Simulation summary

r2SCAN+rVV10//rev-vdW-DF2 run on the reaction RhCl(CO)2* → Rh(CO)2* + Cl* on Rh(111) precovered with 23.8 B per nm², 1.01 nm² cell (remark: the same calculation in rev-vdW-DF2 missed its lab check on clean surfaces' barriers; the layer has a lower arrangement that the search missed; the barrier may be too high, as the path starts above the reactants' lowest state; the saddle has no imaginary mode on a rigid slab; the surface itself rearranges; the layer rearranges into a lower form than its reference; the slab's lower magnetic state isn't used) finished: energy of the transition state relative to the gas-phase reactant = -3.90 eV, energy of the transition state less that on the clean surface, both relative to the gas = -0.02 eV
rev-vdW-DF2 run on the reaction Mo(PhEt)2* → Mo(cyclo[C(CHCH3)CHCHCHCHCH])(PhEt)* + H* on Mo(110) precovered with 9.1 NH per nm², 1.75 nm² cell, PhEt: ethylbenzene (remark: this method missed its lab check on clean surfaces' barriers; the layer rearranges into a higher form than its reference, and a lower one may exist; any barrier to entering the layer is left out) finished: energy of the transition state relative to the gas-phase reactant = -0.37 eV